Computed values

compound & system & functional & remark & result \\
\hline
H-elimination step cyclo[CH2CH2CH2CH2CHCH]* → cyclo[CH2CH2CH2CHCHCH]* + H* on an Ru(0001) slab & - & harmonic transition-state theory on rev-vdW-DF2 & this method missed its lab check on barriers & log₁₀ of the forward rate constant k_f (s⁻¹) at 200 °C 12.8; log₁₀ of the forward rate constant k_f (s⁻¹) at 300 °C 12.8; log₁₀ of the forward rate constant k_f (s⁻¹) at 400 °C 12.8; 300 °C reverse rate constant per site at unit coverages, log10(k/s⁻¹) 6.4; log10 of the reactive sticking probability at 300 °C 0.0 \\
MoO2Cl2* → MoO2Cl* + Cl* on Mo(110) precovered with 10.7 H/nm² & 1.12 nm² cell & harmonic transition-state theory on RPBE//rev-vdW-DF2 & the layer rearranges into a higher form than its reference, and a lower one may exist; it may split as it lands; may be too fast, as any rise to the separated fragments isn't counted & log₁₀ of the forward rate constant k_f (s⁻¹) at 200 °C 10.6; log₁₀ of the forward rate constant k_f (s⁻¹) at 300 °C 11.0; log₁₀ of the forward rate constant k_f (s⁻¹) at 400 °C 11.3 \\
H-elimination step cyclo[C(CH2CH3)(O)CHCHCHCH]* → cyclo[C(CH2CH3)(O)CHCCHCH]* + H* on an Ir(211) slab & - & harmonic transition-state theory on rev-vdW-DF2 & this method missed its lab check on barriers & log₁₀ of the forward rate constant k_f (s⁻¹) at 200 °C 4.3; log₁₀ of the forward rate constant k_f (s⁻¹) at 300 °C 5.8; log₁₀ of the forward rate constant k_f (s⁻¹) at 400 °C 6.9; 300 °C reverse rate constant per site at unit coverages, log10(k/s⁻¹) 8.0 \\
CH2CHC(O)CHCHC(ads) → CH2CHC(O)CHCC(ads) + H(ads) on the Rh(211) surface & - & harmonic transition-state theory on r²SCAN+rVV10//rev-vdW-DF2 & the same calculation in rev-vdW-DF2 missed its lab check on barriers; the slab's lower magnetic state isn't used & log₁₀ of the forward rate constant k_f (s⁻¹) at 200 °C 5.8; log₁₀ of the forward rate constant k_f (s⁻¹) at 300 °C 7.2; log₁₀ of the forward rate constant k_f (s⁻¹) at 400 °C 8.2; 300 °C reverse rate constant per site at unit coverages, log10(k/s⁻¹) 5.0 \\